First-principles data

[r2SCAN+rVV10] BaSbAs2 (C2/m): elastic constant C44 = 16.5 GPa, elastic constant C55 = 30.8 GPa, elastic constant C66 = 29.3 GPa, elastic constant C15 = 3.2 GPa, elastic constant C25 = 0.1 GPa, elastic constant C35 = 2.1 GPa
[r2SCAN] monoclinic Pd3Pt2Sn2 (No. 12): Drude plasma energy ħΩ_p = 5.84 eV, r.m.s. Fermi speed = 7.72 ×10⁵ m/s, electrical resistivity times electron MFP = 11.4 ×10⁻¹⁶ Ω m², smallest principal plasma frequency = 5.04 eV, Drude plasma energy (maximum over directions) = 6.46 eV, ρ × λ (best axis) = 9.44 ×10⁻¹⁶ Ω m²
[r2SCAN] ScHfNi2Sb2 (I-42d): absorptive part of the interband relative permittivity at 3 eV = 15, absorptive part of the interband relative permittivity at 5 eV = 13
[r2SCAN] tetragonal Nb5GeB2 (No. 140): absorptive part of the interband relative permittivity at 0.5 eV = 43, absorptive part of the interband relative permittivity at 0.75 eV = 43, absorptive part of the interband relative permittivity at 1 eV = 41, absorptive part of the interband relative permittivity at 1.25 eV = 33, absorptive part of the interband relative permittivity at 1.5 eV = 28, absorptive part of the interband relative permittivity at 2 eV = 22
[r2SCAN] monoclinic La2AuP2O (No. 12): Drude plasma energy ħΩ_p = 0.45 eV, r.m.s. Fermi speed = 2.48 ×10⁵ m/s, electrical resistivity times electron MFP = 654 ×10⁻¹⁶ Ω m², smallest principal plasma frequency = 0.20 eV, Drude plasma energy (maximum over directions) = 0.56 eV, ρ × λ (best axis) = 438 ×10⁻¹⁶ Ω m²
[r2SCAN] orthorhombic ZrTi3Co2 (No. 63): ⟨q_Bader⟩(Zr) = 1.02 e, ⟨q_Bader⟩(Ti) = 0.90 e, ⟨q_Bader⟩(Co) = -1.87 e
[r2SCAN+rVV10 shifted to the HSE06 gap] K3NaCe2S6 (C2/m): refractive index n for 589 nm light polarised normal to (001) = 2.29, index of refraction along b at a wavelength of 589 nm = 2.60, refractive index n_a at 589 nm = 2.61
[r2SCAN+U] CuSe2O5 (Pbcn): nearest-neighbour bond length d(Se–O) = 1.66 Å, nearest-neighbour bond length d(Cu–O) = 1.95 Å
[r2SCAN] Ta6Mo3Fe (P21/m): volume per atom = 16 A^3/atom
[r2SCAN+rVV10] triclinic C11H9CeN2O7 (No. 2): energy above hull (E_hull) = 151 meV/atom, crystal binding energy relative to isolated atoms = 5.43 eV/atom, mass density = 2.22 g/cc
[HSE06] orthorhombic NaNb3O8 (No. 72): computed E_g = 3.8 eV
[HSE06] tetragonal SrY2F8 (No. 123): computed smallest valence-to-conduction band separation at the same k-point = 8.98 eV, computed band gap in the presence of spin-orbit coupling = 8.98 eV